Simulation summary

BaAu4Ge12 (Im-3); r2SCAN; electron occupation of the 5p subshell per barium atom: 5.9; Ba 5p-band center vs. EF (occupied states): -13.58 eV; electron occupation of the 5d subshell per gold atom: 9.4; Au 5d-band center vs. EF (occupied states): -5.49 eV; electron occupation of the 4s subshell per germanium atom: 1.5; Ge 4s-band center vs. EF (occupied states): -8.24 eV